DFT-PBEsol predicts that tetragonal CaCu9Cd2 in P4/mbm (r2SCAN structure) has a mean Fermi velocity of 7.08 ×10⁵ m/s.